{"compound": "the gas-phase reaction PbEt4 → PbHEt3 + C2H4", "method": "transition-state theory on ωB97M-V", "remark": "not checked against measurements", "log10 of the high-pressure-limit rate constant in s⁻¹ at 200 °C": -20.3, "log10 of the high-pressure-limit rate constant in s⁻¹ at 300 °C": -14.5, "log10 of the high-pressure-limit rate constant in s⁻¹ at 400 °C": -10.4}
{"compound": "gas-phase reaction Mg(OMe)2 → MgH(OMe) + HCHO", "method": "transition-state theory on PBE0-D3(BJ)", "remark": "not checked against measurements; the saddle lies below the separated products", "log10 of the high-pressure-limit rate constant in s⁻¹ at 200 °C": -4.2, "log10 of the high-pressure-limit rate constant in s⁻¹ at 300 °C": -0.9, "log10 of the high-pressure-limit rate constant in s⁻¹ at 400 °C": 1.4}
{"compound": "the gas-phase reaction AlMe2(OiPr) → AlMe2(OH) + propene", "method": "transition-state theory on CCSD(T)//PBE0-D3(BJ)", "remark": "not checked against measurements", "log10 of the high-pressure-limit rate constant in s⁻¹ at 200 °C": -16.3, "log10 of the high-pressure-limit rate constant in s⁻¹ at 300 °C": -11.0, "log10 of the high-pressure-limit rate constant in s⁻¹ at 400 °C": -7.3}
{"compound": "gas-phase reaction TiCp(OiPr)3 → TiCpH(OiPr)2 + Me2CO", "method": "transition-state theory on ωB97M-V//PBE0-D3(BJ)", "remark": "not checked against measurements", "log10 of the high-pressure-limit rate constant in s⁻¹ at 200 °C": -9.8, "log10 of the high-pressure-limit rate constant in s⁻¹ at 300 °C": -5.8, "log10 of the high-pressure-limit rate constant in s⁻¹ at 400 °C": -2.9}
{"compound": "gas-phase reaction TaEt5 → TaHEt4 + C2H4", "method": "transition-state theory on PBE0-D3(BJ)//ωB97M-V", "remark": "not checked against measurements; the saddle lies below the separated products", "log10 of the high-pressure-limit rate constant in s⁻¹ at 200 °C": 1.3, "log10 of the high-pressure-limit rate constant in s⁻¹ at 300 °C": 3.3, "log10 of the high-pressure-limit rate constant in s⁻¹ at 400 °C": 4.7}
{"compound": "gas-phase reaction Hf(iBu)4 → HfH(iBu)3 + Me2C=CH2", "method": "transition-state theory on ωB97M-V//PBE0-D3(BJ)", "remark": "not checked against measurements; the saddle lies below the separated products", "log10 of the high-pressure-limit rate constant in s⁻¹ at 200 °C": 1.7, "log10 of the high-pressure-limit rate constant in s⁻¹ at 300 °C": 3.7, "log10 of the high-pressure-limit rate constant in s⁻¹ at 400 °C": 5.1}
{"compound": "the gas-phase reaction TiH(NEt2)3 → Ti(NEt2)2 + HNEt2", "method": "transition-state theory on PBE0-D3(BJ)", "remark": "not checked against measurements; the saddle lies below the separated products; the products need a change of spin", "log10 of the high-pressure-limit rate constant in s⁻¹ at 200 °C": -8.6, "log10 of the high-pressure-limit rate constant in s⁻¹ at 300 °C": -4.7, "log10 of the high-pressure-limit rate constant in s⁻¹ at 400 °C": -1.9}
{"compound": "gas-phase reaction AlMe2(iPr) → AlHMe2 + propene", "method": "transition-state theory on ωB97M(2)//PBE0-D3(BJ)", "remark": "not checked against measurements", "log10 of the high-pressure-limit rate constant in s⁻¹ at 200 °C": -2.5, "log10 of the high-pressure-limit rate constant in s⁻¹ at 300 °C": 0.1, "log10 of the high-pressure-limit rate constant in s⁻¹ at 400 °C": 2.0}
{"compound": "the gas-phase reaction GeH3(NH2) → GeH2 + NH3", "method": "transition-state theory on CCSD(T)//PBE0-D3(BJ)", "remark": "not checked against measurements", "log10 of the high-pressure-limit rate constant in s⁻¹ at 200 °C": -13.4, "log10 of the high-pressure-limit rate constant in s⁻¹ at 300 °C": -8.7, "log10 of the high-pressure-limit rate constant in s⁻¹ at 400 °C": -5.4}
{"compound": "gas-phase reaction GeH3Br → GeH2 + HBr", "method": "transition-state theory on CCSD(T)//ωB97M-V", "remark": "not checked against measurements; the saddle lies below the separated products", "log10 of the high-pressure-limit rate constant in s⁻¹ at 200 °C": -9.7, "log10 of the high-pressure-limit rate constant in s⁻¹ at 300 °C": -5.5, "log10 of the high-pressure-limit rate constant in s⁻¹ at 400 °C": -2.6}
{"compound": "the gas-phase reaction Cu(NEt2) → CuH + EtN=CHMe", "method": "transition-state theory on ωB97M(2)//PBE0-D3(BJ)", "remark": "not checked against measurements", "log10 of the high-pressure-limit rate constant in s⁻¹ at 200 °C": -2.0, "log10 of the high-pressure-limit rate constant in s⁻¹ at 300 °C": 0.7, "log10 of the high-pressure-limit rate constant in s⁻¹ at 400 °C": 2.6}
{"compound": "gas-phase reaction SiH3(OSiMe3) → SiH2 + SiMe3(OH)", "method": "transition-state theory on r2SCAN-D4//PBE0-D3(BJ)", "remark": "not checked against measurements; the saddle lies below the separated products", "log10 of the high-pressure-limit rate constant in s⁻¹ at 200 °C": -22.1, "log10 of the high-pressure-limit rate constant in s⁻¹ at 300 °C": -15.9, "log10 of the high-pressure-limit rate constant in s⁻¹ at 400 °C": -11.4}
{"compound": "gas-phase reaction SiH3Cl → SiH2 + HCl", "method": "transition-state theory on PBE0-D3(BJ)//ωB97M-V", "remark": "not checked against measurements; the saddle lies below the separated products", "log10 of the high-pressure-limit rate constant in s⁻¹ at 200 °C": -18.1, "log10 of the high-pressure-limit rate constant in s⁻¹ at 300 °C": -12.5, "log10 of the high-pressure-limit rate constant in s⁻¹ at 400 °C": -8.5}
{"compound": "gas-phase reaction IrHF2 → IrF + HF", "method": "transition-state theory on CCSD(T)//PBE0-D3(BJ)", "remark": "not checked against measurements; the saddle lies below the separated products; spin-orbit coupling is treated only roughly; the program warned about an electronic state", "log10 of the high-pressure-limit rate constant in s⁻¹ at 200 °C": -9.9, "log10 of the high-pressure-limit rate constant in s⁻¹ at 300 °C": -5.4, "log10 of the high-pressure-limit rate constant in s⁻¹ at 400 °C": -2.2}
{"compound": "the gas-phase reaction AsH2Et → AsH + C2H6", "method": "transition-state theory on ωB97M-V//PBE0-D3(BJ)", "remark": "not checked against measurements; the products need a change of spin", "log10 of the high-pressure-limit rate constant in s⁻¹ at 200 °C": -8.6, "log10 of the high-pressure-limit rate constant in s⁻¹ at 300 °C": -4.7, "log10 of the high-pressure-limit rate constant in s⁻¹ at 400 °C": -2.0}
{"compound": "the gas-phase reaction InH2(nPr) → InH3 + propene", "method": "transition-state theory on PBE0-D3(BJ)", "remark": "not checked against measurements", "log10 of the high-pressure-limit rate constant in s⁻¹ at 200 °C": -2.2, "log10 of the high-pressure-limit rate constant in s⁻¹ at 300 °C": 0.5, "log10 of the high-pressure-limit rate constant in s⁻¹ at 400 °C": 2.3}
{"compound": "gas-phase reaction Si(NiPr2)(OMe)3 → Si(NHiPr)(OMe)3 + propene", "method": "transition-state theory on r2SCAN-D4//PBE0-D3(BJ)", "remark": "not checked against measurements", "log10 of the high-pressure-limit rate constant in s⁻¹ at 200 °C": -18.2, "log10 of the high-pressure-limit rate constant in s⁻¹ at 300 °C": -12.7, "log10 of the high-pressure-limit rate constant in s⁻¹ at 400 °C": -8.8}
{"compound": "the gas-phase reaction Zr(NHiPr)(NMe2)3 → ZrH(NMe2)3 + HN=CMe2", "method": "transition-state theory on ωB97M(2)//PBE0-D3(BJ)", "remark": "not checked against measurements; the saddle lies below the separated products", "log10 of the high-pressure-limit rate constant in s⁻¹ at 200 °C": -3.4, "log10 of the high-pressure-limit rate constant in s⁻¹ at 300 °C": -0.5, "log10 of the high-pressure-limit rate constant in s⁻¹ at 400 °C": 1.5}
{"compound": "gas-phase reaction Al(OEt)3 → AlH(OEt)2 + MeCHO", "method": "transition-state theory on r2SCAN-D4//PBE0-D3(BJ)", "remark": "not checked against measurements; the saddle lies below the separated products", "log10 of the high-pressure-limit rate constant in s⁻¹ at 200 °C": -3.5, "log10 of the high-pressure-limit rate constant in s⁻¹ at 300 °C": -0.5, "log10 of the high-pressure-limit rate constant in s⁻¹ at 400 °C": 1.7}
{"compound": "the gas-phase reaction SbH2(OMe) → SbH3 + HCHO", "method": "transition-state theory on PBE0-D3(BJ)", "remark": "not checked against measurements", "log10 of the high-pressure-limit rate constant in s⁻¹ at 200 °C": -12.4, "log10 of the high-pressure-limit rate constant in s⁻¹ at 300 °C": -7.9, "log10 of the high-pressure-limit rate constant in s⁻¹ at 400 °C": -4.8}
{"compound": "gas-phase reaction SnCl3(NEt2) → SnHCl3 + EtN=CHMe", "method": "transition-state theory on ωB97M-V//PBE0-D3(BJ)", "remark": "not checked against measurements", "log10 of the high-pressure-limit rate constant in s⁻¹ at 200 °C": -11.8, "log10 of the high-pressure-limit rate constant in s⁻¹ at 300 °C": -7.4, "log10 of the high-pressure-limit rate constant in s⁻¹ at 400 °C": -4.3}
{"compound": "gas-phase reaction AsH2Et → AsH3 + C2H4", "method": "transition-state theory on PBE0-D3(BJ)", "remark": "not checked against measurements", "log10 of the high-pressure-limit rate constant in s⁻¹ at 200 °C": -15.1, "log10 of the high-pressure-limit rate constant in s⁻¹ at 300 °C": -10.1, "log10 of the high-pressure-limit rate constant in s⁻¹ at 400 °C": -6.5}
{"compound": "gas-phase reaction SiF3(NHMe) → SiHF3 + HN=CH2", "method": "transition-state theory on PBE0-D3(BJ)", "remark": "not checked against measurements", "log10 of the high-pressure-limit rate constant in s⁻¹ at 200 °C": -24.7, "log10 of the high-pressure-limit rate constant in s⁻¹ at 300 °C": -18.1, "log10 of the high-pressure-limit rate constant in s⁻¹ at 400 °C": -13.5}
{"compound": "gas-phase reaction InH2(iBu) → InH3 + Me2C=CH2", "method": "transition-state theory on PBE0-D3(BJ)", "remark": "not checked against measurements", "log10 of the high-pressure-limit rate constant in s⁻¹ at 200 °C": -1.1, "log10 of the high-pressure-limit rate constant in s⁻¹ at 300 °C": 1.4, "log10 of the high-pressure-limit rate constant in s⁻¹ at 400 °C": 3.1}